Simulation summary

compound, space group, method, result
YAg5Zn7, Imm2, r²SCAN, Drude plasma frequency 4.46 eV; root-mean-square Fermi velocity 5.72 ×10⁵ m/s; λ × ρ_0 15.4 ×10⁻¹⁶ Ω m²; minimum plasma frequency 4.23 eV; largest principal plasma frequency 4.85 eV; product of resistivity and electron mean free path along the most favourable axis 13.7 ×10⁻¹⁶ Ω m²
BiSc6Se5, C2/m, r²SCAN, Sc–Se nearest-neighbor distance 2.65 Å; Bi–Sc nearest-neighbor distance 2.91 Å
C12H14CaN8, P21/c, r2SCAN+rVV10, effective electron mass in the b direction 3.0 m0; effective mass of conduction electrons along a direction inclined 15° to the reciprocal lattice vector a* 5.8 m0; effective mass of electrons at an angle of 15° to the crystallographic c axis 9.5 m0
LaRhZn, C2/m, r²SCAN, imaginary part of the dielectric constant due to interband transitions at 0.5 eV 54; imaginary part of the dielectric constant due to interband transitions at 0.75 eV 31; imaginary part of the dielectric constant due to interband transitions at 1 eV 24; imaginary part of the dielectric constant due to interband transitions at 1.25 eV 25; imaginary part of the dielectric constant due to interband transitions at 1.5 eV 21; imaginary part of the dielectric constant due to interband transitions at 2 eV 17